When a Si atom (bonded to 2 O at 1.65 to 1.68 Å, 1 C at 1.88 Å and 1 Si at 2.37 Å; 1.5 Å from the defect's centre; 0.7 Å into the amorphous SiO2 from the interface) at an O vacancy (charge -2; 2.0 Å into the amorphous SiO2 from the interface) in a stack of SiO2 on 4H-SiC(11-20) is calculated with PBEsol ΔSCF on HSE06 geometries (remark: atoms' shifts narrowly missed their lab check; one small model of the interface; its carriers may lie in a trap of the stack's own; the defect has rebonded away from its first site; the frozen core made Si's shifts 12% too large in test molecules; includes this model's interface dipole), the core-level Si 2p binding-energy shift (relative to the mean line inside the 4H-SiC without the defect) is -0.10 eV, the initial-state part of the Si 2p shift (relative to the mean line inside the 4H-SiC without the defect) is -0.58 eV and the final-state (screening) part of the Si 2p shift (relative to the mean line inside the 4H-SiC without the defect) is 0.48 eV.
We ran PBEsol ΔSCF on HSE06 geometries on a Si atom (bonded to 3 O at 1.63 to 1.64 Å and 1 Si at 2.37 Å; 1.4 Å from the defect's centre; 2.6 Å into the amorphous SiO2 from the interface at the Ga face (0001) of GaN) at an O vacancy (charge 0; 2.5 Å into the amorphous SiO2 from the interface at the Ga face (0001) of GaN) in a stack of GaN capped with SiO2 on its polar surfaces (remark: atoms' shifts narrowly missed their lab check; one small model of the interface; the frozen core made Si's shifts 12% too large in test molecules) and found that its core-level Si 2p binding-energy shift (relative to the mean line inside the amorphous SiO2 without the defect) is -1.12 eV, its initial-state part of the Si 2p shift (relative to the mean line inside the amorphous SiO2 without the defect) is -0.49 eV and its final-state (screening) part of the Si 2p shift (relative to the mean line inside the amorphous SiO2 without the defect) is -0.63 eV.